Simulation summary

formula & symmetry & system & functional & remark & overall reaction energy, normalised to the number of atoms removed [eV] \\
\hline
periodic bulk crystal of InF$_3$ & R-3c & etch reaction InF3(s) + 2 THF(g) → InF3(THF)2(g) & ωB97M-V//r²SCAN+rVV10 & only r2SCAN+rVV10 has a lab check's verdict & 1.13 \\
periodic bulk crystal of GaF$_3$ & R-3c & etch reaction GaF3(s) + pyridine(g) → GaF3(py)(g) (py = pyridine) & RPBE//r²SCAN+rVV10 & only r2SCAN+rVV10 has a lab check's verdict & -0.20 \\
Fe(110) surface with an adatom & - & reaction Fe* + 2 HCl(g) + NH3(g) → FeCl2(NH3)(g) + H2(g) at the added Fe atom (originally bonded to 4 Fe), cell area 1.44 nm² & r²SCAN+rVV10 & not checked against measurements & -1.31 \\
β-ZrF4(100) with one added ZrF4 unit & - & reaction Zr* + 4 F* + Hdmae(g) → ZrF3(dmae)(g) + HF(g) (dmae = 2-dimethylaminoethoxide) at the added Zr atom (originally bonded to 6 F), 1.54 nm² cell & rev-vdW-DF2//r²SCAN+rVV10 & r2SCAN+rVV10 missed its lab check on which materials etch & 1.14 \\
fluorine-terminated rutile SnO$_2$(110) at 9.3 F nm⁻² & - & reaction Sn* + 4 F* + 2 HBr(g) → Sn vacancy + SnF2Br2(g) + 2 HF(g) at a top Sn atom (originally bonded to 5 O and 1 F), cell area 1.29 nm² & RPBE//r²SCAN+rVV10 & r2SCAN+rVV10 missed its lab check on which materials etch; sensitive to the slab's thickness & 1.55 \\
β-ZrF4(100) & - & reaction Zr* + 4 F* + 2 H2O(g) → Zr vacancy + ZrF2(OH)2(g) + 2 HF(g) at a top Zr atom (originally bonded to 6 F), 1.54 nm² cell & rev-vdW-DF2//r²SCAN+rVV10 & r2SCAN+rVV10 missed its lab check on which materials etch & 3.62 \\
YF$_3$(010) facet & - & reaction Y* + 3 F* + 3 SiBr4(g) → Y vacancy + YBr3(g) + 3 SiFBr3(g) at a top Y atom (originally bonded to 8 F), cell area 1.66 nm² & HSE06-D3(BJ)//r²SCAN+rVV10 & r2SCAN+rVV10 missed its lab check on which materials etch & 4.52 \\
periodic bulk crystal of LaCl$_3$ & P63/m & etch reaction LaCl3(s) + Hacnac(g) → LaCl2(acnac)(g) + HCl(g) (acnac = 4-iminopent-2-en-2-olate) & rev-vdW-DF2//r²SCAN+rVV10 & only r2SCAN+rVV10 has a lab check's verdict & 2.94 \\
fluorinated monoclinic ZrO2(-111), with 18.0 F per nm² & - & reaction Zr* + 4 F* + 4 CH3OH(g) → Zr vacancy + Zr(OCH3)4(g) + 4 HF(g) at a top Zr atom (originally bonded to 6 F; already out on the surface, 6.4 Å from its lattice site), in a rebuilt form of the surface, 1.33 nm² cell & r²SCAN+rVV10 & this method missed its lab check on which materials etch; the surface has many rebuilt forms, and lower ones may exist; the surface is metastable, as it has a lower form & 4.46 \\
MgF$_2$(110) facet & - & reaction Mg* + 2 F* + Zn(C2H5)2(g) → Mg vacancy + MgF(C2H5)(g) + ZnF(C2H5)(g) at a top Mg atom (originally bonded to 5 F), cell area 1.58 nm² & ωB97M-V//r²SCAN+rVV10 & r2SCAN+rVV10 missed its lab check on which materials etch & 6.82 \\
periodic bulk crystal of SrF$_2$ & Fm-3m & etch reaction SrF2(s) + NH3(g) → SrF(NH2)(g) + HF(g) & RPBE//r²SCAN+rVV10 & only r2SCAN+rVV10 has a lab check's verdict & 4.93 \\
periodic bulk crystal of NiF$_2$ & P42/mnm & etch reaction NiF2(s) + HI(g) → NiFI(g) + HF(g) & rev-vdW-DF2//r²SCAN+rVV10 & only r2SCAN+rVV10 has a lab check's verdict & 1.65 \\
periodic bulk crystal of AgCl & Fm-3m & etch reaction AgCl(s) + CO(g) → AgCl(CO)(g) & r²SCAN+rVV10 & - & 1.04 \\
F-terminated bixbyite Y$_2$O$_3$(111) (3.1 F nm⁻²) & - & reaction Y* + 3 F* + 3 Ga(NMe2)3(g) → Y vacancy + Y(NMe2)3(g) + 3 GaF(NMe2)2(g) at a top Y atom (originally bonded to 3 O and 3 F), cell area 1.94 nm² & ωB97M-V//r²SCAN+rVV10 & r2SCAN+rVV10 missed its lab check on which materials etch & 11.34 \\
periodic bulk crystal of CuCl & F-43m & etch reaction CuCl(s) + pyridine(g) → CuCl(py)(g) (py = pyridine) & r²SCAN+rVV10 & - & 0.38 \\
(100) face of ZnCl$_2$ in the δ phase & - & reaction Zn* + 2 Cl* + 2 H(Me2amd)(g) → Zn vacancy + Zn(Me2amd)2(g) + 2 HCl(g) (Me2amd = N,N'-dimethylacetamidinate) at a top Zn atom (originally bonded to 4 Cl), cell area 1.82 nm² & HSE06-D3(BJ)//r²SCAN+rVV10 & r2SCAN+rVV10 missed its lab check on which materials etch & 3.93 \\
fivefold site of CrF$_3$(01-12) & - & reaction Cr* + 3 F* + 3 SiCl4(g) → Cr vacancy + CrCl3(g) + 3 SiFCl3(g) at a top Cr atom (originally bonded to 5 F), cell area 1.27 nm² & RPBE//r²SCAN+rVV10 & r2SCAN+rVV10 missed its lab check on which materials etch; includes a rearrangement of the surface & 1.51 \\
periodic bulk crystal of LaF$_3$ & P-3c1 & etch reaction LaF3(s) + 3 H2O(g) → La(OH)3(g) + 3 HF(g) & HSE06-D3(BJ)//r²SCAN+rVV10 & only r2SCAN+rVV10 has a lab check's verdict & 6.50 \\
bulk SnF4 & I4/mmm & etch reaction SnF4(s) + 3 H2(g) → SnH3F(g) + 3 HF(g) & rev-vdW-DF2//r²SCAN+rVV10 & only r2SCAN+rVV10 has a lab check's verdict & 2.41 \\
a-HfOF$_2$ & - & reaction Hf* + 4 F* + 2 Zn(C2H5)2(g) → Hf vacancy + HfF2(C2H5)2(g) + 2 ZnF(C2H5)(g) at a top Hf atom (originally bonded to 6 F), cell area 1.39 nm² & HSE06-D3(BJ)//r²SCAN+rVV10 & r2SCAN+rVV10 missed its lab check on which materials etch; one site of one small amorphous model & 4.73 \\
HfF$_4$(-111) facet & - & reaction Hf* + 4 F* + Ga(NMe2)3(g) → Hf vacancy + HfF3(NMe2)(g) + GaF(NMe2)2(g) at a top Hf atom (originally bonded to 6 F), cell area 1.78 nm² & HSE06-D3(BJ)//r²SCAN+rVV10 & r2SCAN+rVV10 missed its lab check on which materials etch & 3.15 \\
ZnF$_2$(110) with a single ZnF$_2$ unit added & - & reaction Zn* + 2 F* + HCOOH(g) → ZnF(HCOO)(g) + HF(g) at the added Zn atom (originally bonded to 5 F), cell area 1.65 nm² & r²SCAN+rVV10 & this method missed its lab check on which materials etch & 2.39 \\
α-AlF3(01-12) at its sixfold site & - & reaction Al* + 3 F* + HBr(g) → Al vacancy + AlF2Br(g) + HF(g) at a top Al atom (originally bonded to 6 F), 1.92 nm² cell & rev-vdW-DF2//r²SCAN+rVV10 & r2SCAN+rVV10 missed its lab check on which materials etch & 5.06 \\